Relaxed structures from a DFT study of Zn at the coincidence interface of Mo(110) with Si-terminated 3C-SiC(111)

They can include metastable forms and reference structures, such as a clean host or a free molecule. Learned potentials proposed many of the starting structures, and made any amorphous part.

A slab (C40Mo69Si40Zn, net moment 1.9 μB), relaxed in r2SCAN with the first 32 atoms held:
150
Lattice="-2.7286 7.7175 0 -10.9142 0 0 0 0 34.14" pbc="T T F"
Si -5.492 0.038 13.994
Si -0.035 0.038 13.994
Si -10.912 3.148 14.042
Si -5.455 3.148 14.042
Si -8.202 4.701 14.045
Si -2.745 4.701 14.045
Si -10.917 6.227 13.978
Si -5.46 6.227 13.978
Si -8.182 1.572 14.055
Si -2.725 1.572 14.055
C -7.278 0.025 14.513
C -1.821 0.025 14.513
C -10.006 4.699 14.537
C -4.549 4.699 14.537
C -12.711 6.24 14.628
C -7.254 6.24 14.628
C -7.26 3.145 14.731
C -1.803 3.145 14.731
C -10.028 1.592 14.758
C -4.571 1.592 14.758
Mo -12.339 5.031 16.548
Mo -6.882 5.031 16.548
Mo -11.343 2.441 16.65
Mo -8.581 2.448 16.601
Mo -5.886 2.441 16.65
Mo -3.124 2.448 16.601
Mo -13.046 7.61 16.584
Mo -10.358 7.602 16.65
Mo -7.589 7.61 16.584
Mo -4.901 7.602 16.65
Mo -9.587 5.02 16.657
Mo -4.13 5.02 16.657
Si -5.511 0.048 6.502
Si -0.054 0.048 6.502
Si -8.242 1.587 6.505
Si -2.785 1.587 6.505
Si -10.969 3.136 6.501
Si -5.512 3.136 6.501
Si -8.239 4.677 6.5
Si -2.781 4.677 6.5
Si -10.966 6.224 6.502
Si -5.509 6.224 6.502
C -7.318 0.047 7.099
C -1.861 0.047 7.099
C -10.051 1.593 7.099
C -4.594 1.593 7.099
C -7.324 3.131 7.096
C -1.867 3.131 7.096
C -10.049 4.68 7.095
C -4.592 4.68 7.095
C -12.776 6.221 7.095
C -7.318 6.221 7.094
Si -7.311 0.047 8.999
Si -1.854 0.047 8.999
Si -10.044 1.594 9.001
Si -4.587 1.594 9.001
Si -7.317 3.132 8.998
Si -1.86 3.132 8.998
Si -10.041 4.679 8.997
Si -4.584 4.679 8.997
Si -12.766 6.221 8.997
Si -7.309 6.221 8.996
C -9.122 0.053 9.606
C -3.665 0.053 9.605
C -6.401 1.59 9.62
C -0.944 1.59 9.62
C -9.128 3.137 9.62
C -3.671 3.137 9.62
C -11.852 4.671 9.606
C -6.395 4.671 9.606
C -9.117 6.22 9.612
C -3.66 6.22 9.612
Si -9.112 0.05 11.498
Si -3.655 0.05 11.498
Si -6.395 1.593 11.516
Si -0.937 1.593 11.516
Si -9.121 3.14 11.52
Si -3.664 3.139 11.52
Si -11.844 4.674 11.501
Si -6.387 4.674 11.501
Si -9.115 6.217 11.507
Si -3.658 6.217 11.507
C -10.913 0.052 12.111
C -5.456 0.052 12.111
C -8.213 1.604 12.144
C -2.756 1.604 12.143
C -10.937 3.123 12.139
C -5.48 3.124 12.139
C -8.185 4.674 12.132
C -2.728 4.674 12.132
C -10.934 6.219 12.082
C -5.477 6.219 12.082
Mo -9.497 1.159 18.832
Mo -6.762 1.178 18.796
Mo -4.042 1.159 18.833
Mo -1.303 1.175 18.792
Mo -10.442 3.722 18.787
Mo -7.707 3.746 18.823
Mo -4.988 3.727 18.782
Mo -2.25 3.743 18.823
Mo -11.345 6.297 18.821
Mo -8.594 6.311 18.839
Mo -5.892 6.3 18.824
Mo -3.131 6.312 18.839
Mo -11.331 2.449 21.042
Mo -8.604 2.45 21.04
Mo -5.872 2.449 21.035
Mo -3.146 2.45 21.012
Mo -12.23 5.015 21.047
Mo -6.784 5.021 21.034
Mo -13.15 7.588 21.021
Mo -7.7 7.599 21.043
Mo -9.516 5.035 21.054
Mo -4.057 5.027 21.053
Mo -10.428 7.588 21.065
Mo -4.967 7.595 21.053
Mo -1.329 1.159 23.248
Mo -4.962 3.735 23.244
Mo -6.794 1.147 23.276
Mo -9.516 1.166 23.287
Mo -4.07 1.159 23.278
Mo -10.419 3.749 23.28
Mo -7.689 3.738 23.265
Mo -2.231 3.745 23.27
Mo -11.332 6.315 23.296
Mo -8.614 6.298 23.277
Mo -5.88 6.309 23.255
Mo -3.138 6.313 23.262
Mo -8.607 2.447 25.473
Mo -3.151 2.441 25.496
Mo -11.345 2.46 25.503
Mo -5.923 2.46 25.519
Mo -12.245 5.038 25.523
Mo -9.503 5.007 25.534
Mo -4.058 5.021 25.485
Mo -6.79 5.061 25.463
Mo -13.133 7.588 25.528
Mo -10.39 7.577 25.54
Mo -7.713 7.585 25.511
Mo -4.952 7.587 25.493
Mo -6.707 1.234 27.542
Mo -10.519 3.635 27.549
Mo -1.34 1.124 27.63
Mo -4.011 1.156 27.566
Mo -9.514 1.3 27.557
Mo -4.986 3.73 27.587
Mo -2.303 3.693 27.575
Mo -5.808 6.253 27.597
Mo -3.258 6.305 27.614
Zn -7.73 3.802 27.682

A slab (C40Mo69Si40Zn, net moment 2 μB), relaxed in r2SCAN with the first 32 atoms held:
150
Lattice="-2.7286 7.7175 0 -10.9142 0 0 0 0 34.14" pbc="T T F"
Si -5.492 0.038 13.994
Si -0.035 0.038 13.994
Si -10.912 3.148 14.042
Si -5.455 3.148 14.042
Si -8.202 4.701 14.045
Si -2.745 4.701 14.045
Si -10.917 6.227 13.978
Si -5.46 6.227 13.978
Si -8.182 1.572 14.055
Si -2.725 1.572 14.055
C -7.278 0.025 14.513
C -1.821 0.025 14.513
C -10.006 4.699 14.537
C -4.549 4.699 14.537
C -12.711 6.24 14.628
C -7.254 6.24 14.628
C -7.26 3.145 14.731
C -1.803 3.145 14.731
C -10.028 1.592 14.758
C -4.571 1.592 14.758
Mo -12.339 5.031 16.548
Mo -6.882 5.031 16.548
Mo -11.343 2.441 16.65
Mo -8.581 2.448 16.601
Mo -5.886 2.441 16.65
Mo -3.124 2.448 16.601
Mo -13.046 7.61 16.584
Mo -10.358 7.602 16.65
Mo -7.589 7.61 16.584
Mo -4.901 7.602 16.65
Mo -9.587 5.02 16.657
Mo -4.13 5.02 16.657
Si -5.511 0.048 6.502
Si -0.053 0.048 6.502
Si -8.242 1.587 6.505
Si -2.785 1.587 6.505
Si -10.969 3.136 6.501
Si -5.512 3.136 6.501
Si -8.239 4.677 6.5
Si -2.781 4.677 6.5
Si -10.966 6.224 6.502
Si -5.509 6.224 6.502
C -7.318 0.047 7.099
C -1.861 0.047 7.099
C -10.051 1.594 7.099
C -4.594 1.594 7.099
C -7.324 3.131 7.096
C -1.866 3.131 7.096
C -10.049 4.68 7.095
C -4.592 4.68 7.095
C -12.775 6.221 7.095
C -7.318 6.221 7.094
Si -7.311 0.047 8.999
Si -1.854 0.047 8.999
Si -10.044 1.594 9.001
Si -4.587 1.594 9.001
Si -7.317 3.132 8.998
Si -1.86 3.132 8.998
Si -10.041 4.679 8.997
Si -4.584 4.679 8.997
Si -12.766 6.221 8.996
Si -7.309 6.221 8.996
C -9.122 0.054 9.605
C -3.665 0.054 9.605
C -6.401 1.59 9.619
C -0.944 1.59 9.62
C -9.128 3.137 9.62
C -3.671 3.137 9.62
C -11.852 4.671 9.606
C -6.395 4.671 9.606
C -9.117 6.221 9.611
C -3.66 6.221 9.612
Si -9.112 0.05 11.498
Si -3.654 0.05 11.498
Si -6.394 1.593 11.516
Si -0.937 1.593 11.516
Si -9.121 3.14 11.52
Si -3.663 3.14 11.52
Si -11.844 4.674 11.501
Si -6.387 4.675 11.5
Si -9.114 6.217 11.507
Si -3.657 6.217 11.507
C -10.913 0.052 12.111
C -5.456 0.052 12.111
C -8.213 1.604 12.144
C -2.756 1.604 12.143
C -10.936 3.124 12.139
C -5.48 3.124 12.139
C -8.185 4.675 12.132
C -2.728 4.674 12.132
C -10.933 6.219 12.082
C -5.477 6.219 12.082
Mo -9.498 1.158 18.834
Mo -6.76 1.177 18.794
Mo -4.04 1.16 18.833
Mo -1.301 1.174 18.794
Mo -10.44 3.728 18.784
Mo -7.707 3.741 18.819
Mo -4.988 3.729 18.783
Mo -2.246 3.742 18.825
Mo -11.346 6.296 18.823
Mo -8.589 6.312 18.839
Mo -5.89 6.298 18.83
Mo -3.13 6.31 18.837
Mo -11.33 2.448 21.037
Mo -8.601 2.449 21.035
Mo -5.862 2.447 21.046
Mo -3.148 2.45 21.009
Mo -6.781 5.019 21.029
Mo -4.048 5.023 21.049
Mo -13.144 7.59 21.025
Mo -7.703 7.599 21.041
Mo -12.236 5.016 21.058
Mo -9.51 5.031 21.054
Mo -10.419 7.582 21.059
Mo -4.964 7.59 21.055
Mo -1.319 1.179 23.217
Mo -4.963 3.722 23.248
Mo -5.883 6.293 23.223
Mo -6.787 1.143 23.273
Mo -4.039 1.141 23.294
Mo -9.504 1.162 23.274
Mo -7.693 3.728 23.267
Mo -2.221 3.749 23.262
Mo -10.413 3.752 23.273
Mo -11.323 6.317 23.284
Mo -8.603 6.294 23.29
Mo -3.158 6.315 23.287
Zn -4.963 7.586 25.44
Mo -11.332 2.435 25.48
Mo -8.597 2.45 25.474
Mo -5.893 2.432 25.495
Mo -3.136 2.468 25.498
Mo -12.221 5.034 25.547
Mo -9.525 5.015 25.515
Mo -6.765 5.043 25.501
Mo -4.061 4.992 25.469
Mo -13.124 7.586 25.49
Mo -10.414 7.587 25.53
Mo -7.697 7.566 25.526
Mo -3.944 1.148 27.488
Mo -3.316 6.328 27.547
Mo -9.602 1.237 27.619
Mo -1.264 1.178 27.636
Mo -6.82 1.291 27.569
Mo -10.379 3.596 27.573
Mo -7.609 3.664 27.614
Mo -2.255 3.717 27.583
Mo -4.994 3.759 27.639
Mo -5.783 6.18 27.658

A slab (C40Mo69Si40Zn, net moment 1.9 μB), relaxed in r2SCAN with the first 32 atoms held:
150
Lattice="-2.7286 7.7175 0 -10.9142 0 0 0 0 34.14" pbc="T T F"
Si -5.492 0.038 13.994
Si -0.035 0.038 13.994
Si -10.912 3.148 14.042
Si -5.455 3.148 14.042
Si -8.202 4.701 14.045
Si -2.745 4.701 14.045
Si -10.917 6.227 13.978
Si -5.46 6.227 13.978
Si -8.182 1.572 14.055
Si -2.725 1.572 14.055
C -7.278 0.025 14.513
C -1.821 0.025 14.513
C -10.006 4.699 14.537
C -4.549 4.699 14.537
C -12.711 6.24 14.628
C -7.254 6.24 14.628
C -7.26 3.145 14.731
C -1.803 3.145 14.731
C -10.028 1.592 14.758
C -4.571 1.592 14.758
Mo -12.339 5.031 16.548
Mo -6.882 5.031 16.548
Mo -11.343 2.441 16.65
Mo -8.581 2.448 16.601
Mo -5.886 2.441 16.65
Mo -3.124 2.448 16.601
Mo -13.046 7.61 16.584
Mo -10.358 7.602 16.65
Mo -7.589 7.61 16.584
Mo -4.901 7.602 16.65
Mo -9.587 5.02 16.657
Mo -4.13 5.02 16.657
Si -5.511 0.049 6.502
Si -0.054 0.049 6.502
Si -8.242 1.587 6.505
Si -2.785 1.587 6.505
Si -10.969 3.136 6.501
Si -5.512 3.136 6.501
Si -8.239 4.677 6.5
Si -2.781 4.677 6.5
Si -10.966 6.224 6.502
Si -5.509 6.224 6.502
C -7.318 0.047 7.099
C -1.861 0.048 7.099
C -10.051 1.594 7.099
C -4.594 1.594 7.099
C -7.324 3.131 7.096
C -1.867 3.131 7.096
C -10.049 4.68 7.095
C -4.592 4.68 7.095
C -12.776 6.222 7.094
C -7.318 6.221 7.094
Si -7.311 0.047 8.998
Si -1.854 0.047 8.999
Si -10.044 1.595 9.001
Si -4.587 1.595 9.001
Si -7.317 3.132 8.998
Si -1.86 3.133 8.998
Si -10.041 4.679 8.997
Si -4.584 4.679 8.997
Si -12.766 6.221 8.996
Si -7.309 6.221 8.996
C -9.122 0.054 9.605
C -3.665 0.054 9.605
C -6.401 1.591 9.619
C -0.944 1.591 9.62
C -9.128 3.138 9.62
C -3.671 3.138 9.62
C -11.852 4.671 9.606
C -6.395 4.671 9.606
C -9.117 6.221 9.611
C -3.66 6.221 9.612
Si -9.112 0.05 11.498
Si -3.655 0.05 11.498
Si -6.395 1.593 11.516
Si -0.937 1.593 11.516
Si -9.121 3.14 11.52
Si -3.664 3.14 11.52
Si -11.844 4.675 11.501
Si -6.387 4.675 11.5
Si -9.115 6.217 11.507
Si -3.658 6.217 11.507
C -10.913 0.053 12.111
C -5.456 0.053 12.111
C -8.213 1.605 12.144
C -2.756 1.604 12.143
C -10.937 3.124 12.139
C -5.48 3.124 12.139
C -8.185 4.675 12.132
C -2.728 4.675 12.132
C -10.934 6.22 12.082
C -5.477 6.219 12.082
Mo -9.499 1.16 18.835
Mo -6.762 1.177 18.794
Mo -4.041 1.16 18.836
Mo -1.303 1.178 18.792
Mo -10.44 3.725 18.788
Mo -7.707 3.745 18.822
Mo -4.987 3.726 18.783
Mo -2.248 3.746 18.824
Mo -11.346 6.299 18.823
Mo -8.589 6.314 18.833
Mo -5.892 6.3 18.83
Mo -3.131 6.313 18.836
Mo -8.601 2.447 21.037
Mo -3.146 2.449 21.015
Mo -11.335 2.452 21.039
Mo -5.872 2.453 21.043
Mo -12.234 5.017 21.049
Mo -6.783 5.023 21.026
Mo -13.147 7.596 21.022
Mo -7.707 7.603 21.044
Mo -9.515 5.034 21.051
Mo -4.053 5.027 21.058
Mo -10.423 7.581 21.056
Mo -4.961 7.59 21.06
Mo -4.962 3.732 23.248
Mo -5.888 6.31 23.25
Mo -9.516 1.154 23.274
Mo -6.79 1.153 23.282
Mo -4.065 1.158 23.27
Mo -1.329 1.162 23.257
Mo -10.419 3.749 23.27
Mo -7.7 3.737 23.268
Mo -2.226 3.739 23.275
Mo -11.333 6.321 23.284
Mo -8.602 6.3 23.293
Mo -3.137 6.299 23.27
Mo -11.317 2.441 25.486
Mo -5.892 2.448 25.477
Mo -8.613 2.454 25.479
Mo -3.167 2.464 25.533
Mo -12.222 5.021 25.547
Mo -9.534 5.027 25.51
Mo -6.781 5.019 25.503
Mo -4.061 5.036 25.455
Mo -13.133 7.578 25.517
Mo -10.411 7.595 25.539
Mo -7.693 7.588 25.531
Mo -4.971 7.591 25.471
Mo -6.756 1.367 27.538
Mo -7.706 3.714 27.527
Mo -5.855 6.337 27.548
Mo -3.987 1.135 27.562
Mo -1.288 1.111 27.625
Mo -9.638 1.213 27.622
Mo -10.416 3.593 27.58
Mo -2.21 3.675 27.558
Mo -3.301 6.253 27.586
Zn -4.954 3.754 27.827

A slab (C40Mo69Si40Zn, net moment 9.8 μB), relaxed in r2SCAN with the first 32 atoms held:
150
Lattice="-2.7286 7.7175 0 -10.9142 0 0 0 0 34.14" pbc="T T F"
Si -5.492 0.038 13.994
Si -0.035 0.038 13.994
Si -10.912 3.148 14.042
Si -5.455 3.148 14.042
Si -8.202 4.701 14.045
Si -2.745 4.701 14.045
Si -10.917 6.227 13.978
Si -5.46 6.227 13.978
Si -8.182 1.572 14.055
Si -2.725 1.572 14.055
C -7.278 0.025 14.513
C -1.821 0.025 14.513
C -10.006 4.699 14.537
C -4.549 4.699 14.537
C -12.711 6.24 14.628
C -7.254 6.24 14.628
C -7.26 3.145 14.731
C -1.803 3.145 14.731
C -10.028 1.592 14.758
C -4.571 1.592 14.758
Mo -12.339 5.031 16.548
Mo -6.882 5.031 16.548
Mo -11.343 2.441 16.65
Mo -8.581 2.448 16.601
Mo -5.886 2.441 16.65
Mo -3.124 2.448 16.601
Mo -13.046 7.61 16.584
Mo -10.358 7.602 16.65
Mo -7.589 7.61 16.584
Mo -4.901 7.602 16.65
Mo -9.587 5.02 16.657
Mo -4.13 5.02 16.657
Si -5.509 0.048 6.497
Si -0.052 0.048 6.497
Si -8.241 1.59 6.498
Si -2.784 1.59 6.498
Si -10.969 3.135 6.498
Si -5.512 3.135 6.498
Si -8.239 4.677 6.497
Si -2.781 4.677 6.497
Si -10.966 6.221 6.496
Si -5.509 6.221 6.496
C -7.32 0.047 7.096
C -1.863 0.047 7.096
C -10.052 1.593 7.099
C -4.595 1.593 7.099
C -7.324 3.133 7.097
C -1.866 3.133 7.097
C -10.049 4.678 7.096
C -4.592 4.678 7.096
C -12.776 6.222 7.094
C -7.319 6.221 7.094
Si -7.312 0.047 8.997
Si -1.855 0.047 8.997
Si -10.045 1.594 9.001
Si -4.588 1.594 9.001
Si -7.317 3.133 8.999
Si -1.86 3.133 8.999
Si -10.041 4.678 8.998
Si -4.584 4.678 8.998
Si -12.767 6.221 8.996
Si -7.31 6.221 8.996
C -9.122 0.054 9.604
C -3.665 0.053 9.604
C -6.402 1.59 9.618
C -0.944 1.59 9.618
C -9.128 3.137 9.62
C -3.671 3.137 9.619
C -11.853 4.672 9.605
C -6.395 4.672 9.605
C -9.118 6.221 9.61
C -3.661 6.221 9.61
Si -9.112 0.05 11.498
Si -3.655 0.05 11.497
Si -6.395 1.593 11.515
Si -0.938 1.593 11.515
Si -9.121 3.14 11.52
Si -3.664 3.14 11.52
Si -11.844 4.675 11.501
Si -6.387 4.675 11.5
Si -9.115 6.217 11.506
Si -3.658 6.217 11.506
C -10.914 0.052 12.11
C -5.456 0.053 12.11
C -8.213 1.604 12.143
C -2.756 1.604 12.142
C -10.937 3.124 12.138
C -5.48 3.124 12.138
C -8.185 4.675 12.131
C -2.728 4.674 12.13
C -10.934 6.219 12.081
C -5.477 6.219 12.081
Mo -9.496 1.162 18.836
Mo -6.76 1.179 18.796
Mo -4.041 1.159 18.835
Mo -1.301 1.179 18.792
Mo -10.438 3.727 18.784
Mo -7.705 3.746 18.819
Mo -4.986 3.728 18.784
Mo -2.249 3.746 18.82
Mo -11.347 6.297 18.825
Mo -8.591 6.314 18.834
Mo -5.891 6.3 18.829
Mo -3.132 6.315 18.836
Mo -11.337 2.454 21.041
Mo -8.603 2.45 21.032
Mo -5.873 2.451 21.037
Mo -3.145 2.45 21.02
Mo -12.226 5.022 21.036
Mo -9.511 5.032 21.047
Mo -6.785 5.026 21.031
Mo -13.149 7.594 21.026
Mo -7.7 7.604 21.049
Mo -4.046 5.024 21.054
Mo -10.416 7.586 21.06
Mo -4.965 7.591 21.059
Mo -1.324 1.161 23.249
Mo -4.964 3.737 23.245
Mo -9.509 1.165 23.266
Mo -6.789 1.155 23.274
Mo -4.064 1.151 23.271
Mo -7.687 3.737 23.281
Mo -2.226 3.741 23.283
Mo -10.415 3.752 23.273
Mo -11.327 6.315 23.283
Mo -8.601 6.304 23.29
Mo -5.872 6.312 23.252
Mo -3.143 6.308 23.265
Mo -5.854 2.427 25.51
Mo -11.308 2.45 25.487
Mo -8.604 2.459 25.47
Mo -3.126 2.481 25.463
Mo -12.23 5.032 25.537
Mo -9.529 5.032 25.527
Mo -6.79 5.024 25.496
Mo -4.059 5.03 25.468
Mo -13.127 7.587 25.497
Mo -10.414 7.595 25.528
Mo -7.703 7.558 25.483
Mo -4.988 7.609 25.51
Mo -1.247 1.103 27.617
Mo -9.587 1.246 27.607
Mo -6.828 1.327 27.564
Mo -10.396 3.601 27.575
Mo -7.628 3.67 27.589
Mo -2.332 3.659 27.554
Mo -4.992 3.794 27.626
Mo -3.25 6.324 27.64
Zn -4.011 1.174 27.696
Mo -5.671 6.243 27.657

A slab (C40Mo69Si40Zn, net moment 9.8 μB), relaxed in r2SCAN with the first 32 atoms held:
150
Lattice="-2.7286 7.7175 0 -10.9142 0 0 0 0 34.14" pbc="T T F"
Si -5.492 0.038 13.994
Si -0.035 0.038 13.994
Si -10.912 3.148 14.042
Si -5.455 3.148 14.042
Si -8.202 4.701 14.045
Si -2.745 4.701 14.045
Si -10.917 6.227 13.978
Si -5.46 6.227 13.978
Si -8.182 1.572 14.055
Si -2.725 1.572 14.055
C -7.278 0.025 14.513
C -1.821 0.025 14.513
C -10.006 4.699 14.537
C -4.549 4.699 14.537
C -12.711 6.24 14.628
C -7.254 6.24 14.628
C -7.26 3.145 14.731
C -1.803 3.145 14.731
C -10.028 1.592 14.758
C -4.571 1.592 14.758
Mo -12.339 5.031 16.548
Mo -6.882 5.031 16.548
Mo -11.343 2.441 16.65
Mo -8.581 2.448 16.601
Mo -5.886 2.441 16.65
Mo -3.124 2.448 16.601
Mo -13.046 7.61 16.584
Mo -10.358 7.602 16.65
Mo -7.589 7.61 16.584
Mo -4.901 7.602 16.65
Mo -9.587 5.02 16.657
Mo -4.13 5.02 16.657
Si -5.509 0.048 6.496
Si -0.052 0.048 6.496
Si -8.241 1.591 6.497
Si -2.784 1.591 6.497
Si -10.969 3.135 6.497
Si -5.512 3.135 6.497
Si -8.239 4.677 6.496
Si -2.781 4.677 6.496
Si -10.966 6.221 6.495
Si -5.508 6.221 6.495
C -7.32 0.047 7.095
C -1.863 0.047 7.095
C -10.052 1.593 7.098
C -4.595 1.593 7.098
C -7.324 3.133 7.097
C -1.866 3.133 7.097
C -10.049 4.678 7.095
C -4.592 4.678 7.095
C -12.776 6.222 7.094
C -7.319 6.222 7.094
Si -7.312 0.047 8.997
Si -1.855 0.047 8.997
Si -10.045 1.594 9
Si -4.588 1.594 9
Si -7.317 3.133 8.999
Si -1.86 3.133 8.999
Si -10.041 4.678 8.997
Si -4.584 4.678 8.997
Si -12.767 6.221 8.996
Si -7.31 6.221 8.996
C -9.122 0.053 9.604
C -3.665 0.053 9.604
C -6.402 1.59 9.617
C -0.945 1.59 9.617
C -9.128 3.137 9.619
C -3.671 3.137 9.619
C -11.853 4.672 9.605
C -6.396 4.672 9.605
C -9.118 6.221 9.609
C -3.661 6.221 9.609
Si -3.655 0.05 11.497
Si -9.112 0.05 11.497
Si -6.395 1.593 11.515
Si -0.938 1.593 11.515
Si -9.121 3.14 11.52
Si -3.664 3.14 11.519
Si -11.844 4.675 11.5
Si -6.387 4.675 11.5
Si -9.115 6.217 11.506
Si -3.658 6.217 11.506
C -10.914 0.053 12.11
C -5.456 0.052 12.11
C -8.213 1.604 12.142
C -2.756 1.604 12.142
C -10.937 3.124 12.138
C -5.48 3.124 12.138
C -8.185 4.675 12.13
C -2.728 4.674 12.13
C -10.934 6.219 12.081
C -5.477 6.219 12.081
Mo -9.503 1.155 18.834
Mo -6.766 1.174 18.794
Mo -4.047 1.157 18.835
Mo -1.308 1.173 18.795
Mo -10.445 3.719 18.785
Mo -7.71 3.743 18.823
Mo -4.992 3.721 18.781
Mo -2.252 3.74 18.821
Mo -11.353 6.292 18.82
Mo -8.596 6.308 18.84
Mo -5.899 6.297 18.823
Mo -3.138 6.306 18.839
Mo -11.344 2.444 21.037
Mo -8.611 2.443 21.035
Mo -5.88 2.448 21.045
Mo -3.159 2.447 21.02
Mo -12.238 5.008 21.042
Mo -6.784 5.011 21.033
Mo -4.058 5.031 21.043
Mo -13.151 7.592 21.03
Mo -7.71 7.595 21.039
Mo -9.524 5.028 21.054
Mo -10.429 7.583 21.065
Mo -4.975 7.585 21.058
Mo -1.335 1.161 23.249
Mo -6.804 1.133 23.274
Mo -4.074 1.144 23.277
Mo -9.533 1.159 23.269
Mo -10.426 3.736 23.285
Mo -7.708 3.729 23.269
Mo -4.977 3.723 23.266
Mo -2.24 3.74 23.271
Mo -11.349 6.315 23.283
Mo -8.605 6.295 23.274
Mo -5.897 6.309 23.26
Mo -3.149 6.293 23.261
Mo -5.879 2.483 25.448
Mo -8.572 2.433 25.512
Mo -3.139 2.43 25.519
Mo -11.338 2.455 25.491
Mo -12.27 5.024 25.548
Mo -9.539 5.018 25.497
Mo -6.833 5.046 25.501
Mo -4.075 5.023 25.485
Mo -10.438 7.548 25.466
Mo -13.149 7.593 25.519
Mo -4.966 7.576 25.48
Mo -7.748 7.614 25.571
Mo -7.706 3.825 27.532
Mo -1.314 1.128 27.647
Mo -3.948 1.15 27.566
Mo -9.629 1.251 27.596
Zn -6.776 1.257 27.622
Mo -10.413 3.605 27.565
Mo -5.06 3.709 27.587
Mo -2.298 3.698 27.576
Mo -5.775 6.265 27.634
Mo -3.276 6.304 27.628

A slab (C40Mo69Si40Zn, net moment 9.8 μB), relaxed in r2SCAN with the first 32 atoms held:
150
Lattice="-2.7286 7.7175 0 -10.9142 0 0 0 0 34.14" pbc="T T F"
Si -5.492 0.038 13.994
Si -0.035 0.038 13.994
Si -10.912 3.148 14.042
Si -5.455 3.148 14.042
Si -8.202 4.701 14.045
Si -2.745 4.701 14.045
Si -10.917 6.227 13.978
Si -5.46 6.227 13.978
Si -8.182 1.572 14.055
Si -2.725 1.572 14.055
C -7.278 0.025 14.513
C -1.821 0.025 14.513
C -10.006 4.699 14.537
C -4.549 4.699 14.537
C -12.711 6.24 14.628
C -7.254 6.24 14.628
C -7.26 3.145 14.731
C -1.803 3.145 14.731
C -10.028 1.592 14.758
C -4.571 1.592 14.758
Mo -12.339 5.031 16.548
Mo -6.882 5.031 16.548
Mo -11.343 2.441 16.65
Mo -8.581 2.448 16.601
Mo -5.886 2.441 16.65
Mo -3.124 2.448 16.601
Mo -13.046 7.61 16.584
Mo -10.358 7.602 16.65
Mo -7.589 7.61 16.584
Mo -4.901 7.602 16.65
Mo -9.587 5.02 16.657
Mo -4.13 5.02 16.657
Si -5.509 0.048 6.497
Si -0.052 0.048 6.497
Si -8.241 1.59 6.498
Si -2.784 1.59 6.498
Si -10.969 3.135 6.498
Si -5.512 3.135 6.498
Si -8.238 4.677 6.497
Si -2.781 4.677 6.497
Si -10.965 6.221 6.496
Si -5.508 6.221 6.496
C -7.32 0.047 7.096
C -1.863 0.047 7.096
C -10.052 1.593 7.099
C -4.595 1.593 7.099
C -7.323 3.133 7.097
C -1.866 3.133 7.097
C -10.049 4.678 7.096
C -4.592 4.678 7.096
C -12.776 6.222 7.094
C -7.319 6.222 7.094
Si -7.312 0.047 8.997
Si -1.855 0.047 8.997
Si -10.045 1.594 9.001
Si -4.588 1.594 9.001
Si -7.317 3.133 8.999
Si -1.86 3.133 8.999
Si -10.041 4.678 8.998
Si -4.584 4.678 8.998
Si -12.767 6.221 8.996
Si -7.309 6.221 8.996
C -9.122 0.053 9.604
C -3.665 0.053 9.604
C -6.401 1.59 9.618
C -0.944 1.59 9.618
C -9.128 3.137 9.62
C -3.671 3.137 9.619
C -11.853 4.672 9.605
C -6.395 4.672 9.605
C -9.118 6.221 9.61
C -3.661 6.221 9.61
Si -9.112 0.05 11.498
Si -3.654 0.05 11.498
Si -6.395 1.593 11.515
Si -0.938 1.593 11.515
Si -9.121 3.14 11.52
Si -3.664 3.139 11.52
Si -11.844 4.675 11.501
Si -6.387 4.675 11.5
Si -9.115 6.217 11.506
Si -3.658 6.217 11.507
C -10.913 0.052 12.11
C -5.456 0.052 12.11
C -8.213 1.604 12.143
C -2.756 1.604 12.142
C -10.937 3.124 12.138
C -5.48 3.124 12.138
C -8.185 4.675 12.131
C -2.728 4.674 12.13
C -10.934 6.219 12.081
C -5.477 6.219 12.081
Mo -9.495 1.163 18.829
Mo -6.76 1.179 18.797
Mo -4.043 1.162 18.836
Mo -1.301 1.179 18.792
Mo -10.442 3.73 18.783
Mo -7.703 3.747 18.824
Mo -4.985 3.732 18.78
Mo -2.248 3.745 18.818
Mo -11.343 6.301 18.824
Mo -8.59 6.314 18.836
Mo -5.892 6.3 18.825
Mo -3.128 6.316 18.838
Mo -5.874 2.449 21.041
Mo -11.328 2.453 21.043
Mo -8.608 2.457 21.028
Mo -3.149 2.453 21.012
Mo -12.228 5.016 21.04
Mo -6.789 5.028 21.044
Mo -4.055 5.027 21.049
Mo -13.15 7.595 21.022
Mo -7.696 7.598 21.041
Mo -9.509 5.039 21.056
Mo -10.422 7.588 21.054
Mo -4.967 7.593 21.055
Mo -6.775 1.172 23.24
Mo -1.335 1.173 23.241
Mo -3.139 6.315 23.249
Mo -9.489 1.162 23.283
Mo -4.056 1.162 23.274
Mo -7.681 3.744 23.263
Mo -4.953 3.747 23.254
Mo -10.409 3.754 23.28
Mo -2.221 3.754 23.273
Mo -11.331 6.319 23.264
Mo -8.618 6.327 23.321
Mo -5.876 6.317 23.253
Mo -8.584 2.44 25.451
Mo -5.894 2.431 25.476
Mo -11.323 2.451 25.481
Mo -3.127 2.47 25.509
Mo -9.487 4.949 25.52
Mo -6.779 5.033 25.519
Mo -4.061 5.025 25.471
Mo -12.212 5.058 25.537
Mo -13.171 7.602 25.463
Mo -7.671 7.599 25.546
Mo -4.958 7.596 25.476
Zn -10.437 7.493 25.571
Mo -9.527 1.211 27.527
Mo -1.301 1.129 27.617
Mo -3.971 1.212 27.578
Mo -6.743 1.363 27.583
Mo -10.366 3.57 27.554
Mo -2.265 3.73 27.562
Mo -4.983 3.785 27.642
Mo -5.758 6.289 27.635
Mo -3.248 6.331 27.603
Mo -7.535 3.664 27.657
